monoclinic KBe2F5 (C2, no. 5)
functional: r2SCAN
average partial charge on potassium by Bader partitioning: 0.92 e
average partial charge on beryllium by Bader partitioning: 1.78 e
average partial charge on fluorine by Bader partitioning: -0.90 e

monoclinic BiMn2I8 (C2/m, no. 12)
functional: r2SCAN+U+rVV10
average Bader volume of Bi: 24.5 Å3
average Bader volume of Mn: 16.3 Å3
average Bader volume of I: 51.2 Å3

La2Ni4InAs3 (P-4m2)
functional: r2SCAN
principal component of the electric field gradient at the lanthanum site: -6.23 ×10²¹ V/m²
lanthanum electric field gradient (EFG) asymmetry parameter: 0.72
unsigned quadrupole coupling constant (QCC) of La: 31.0 MHz
La NQR frequency ν_NQR (highest line): 6.28 MHz
principal component of the electric field gradient at the indium site: -16.9 ×10²¹ V/m²
indium electric field gradient (EFG) asymmetry parameter: 0.00

BaNb10SiO19 (P63)
functional: r2SCAN
calculated V(∂Eg^dir/∂V): 2.11 eV
logarithmic volume derivative of the magnetic moment: 0.62
incompressibility K: 180 GPa

triclinic ScPSe2S2 (P-1, no. 2)
functional: HSE06
calculated smallest valence-to-conduction band separation at the same k-point: 2.26 eV
calculated energy gap including spin-orbit interaction: 2.18 eV

tetragonal Ca2YbCu2O4Cl2 (I4/mmm, no. 139)
functional: r2SCAN+U
principal component of the electric field gradient at the calcium site: 0.34 ×10²¹ V/m²
calcium electric field gradient (EFG) asymmetry parameter: 0.12
unsigned quadrupole coupling constant (QCC) of Ca: 0.337 MHz
Ca NQR frequency ν_NQR (highest line): 0.072 MHz
principal component of the electric field gradient at the copper site: 2.93 ×10²¹ V/m²
copper electric field gradient (EFG) asymmetry parameter: 0.04

orthorhombic BaSrCu2O4 (Amm2, no. 38)
functional: r2SCAN
elastic constant C11: 194 GPa
elastic constant C12: 44.1 GPa
elastic constant C13: 83.4 GPa
elastic constant C22: 107 GPa
elastic constant C23: 65.0 GPa
elastic constant C33: 213 GPa

orthorhombic Rb3Mn2Cl4F3 (Imm2, no. 44)
functional: r2SCAN+U
electron effective mass m*: 0.46 m_e

monoclinic AuRhS2 (P2/c, no. 13)
functional: HSE06
calculated E_gap: 1.02 eV

rhombohedral HgInSCl (R3m, no. 160)
functional: r2SCAN+rVV10 shifted to the HSE06 gap
static refractive index n(0): 2.44
optical permittivity ε_opt: 5.96
optical constant n at 589 nm: 2.83
Δn(λ → ∞): 0.067
Δn(589 nm): 0.113
direct optical absorption onset E_onset at 1 μm⁻¹: 1.93 eV

C15H18ClNO2 (P-1)
functional: r2SCAN+rVV10
n-type DOS effective mass: 7.4 m_e
300 K effective density of conduction-band states NC: 5e+20 cm⁻³
energy separation to the next conduction band: 0.00 eV
effective hole mass: 18 m_e
DOS effective mass m*_DOS (holes): 13 m_e
NV (300 K): 1.2e+21 cm⁻³

monoclinic Bi2GaS4Cl (C2/m, no. 12)
functional: r2SCAN+rVV10 shifted to the HSE06 gap
calculated offset of the absorption onset above the band gap: 0.34 eV
direct optical absorption onset E_onset at 10 μm⁻¹: 3.06 eV
direct optical absorption coefficient α at λ = 589 nm: 0.00 per μm
ideal PCE at 0.5 μm absorber thickness (direct transitions only): 12.0 %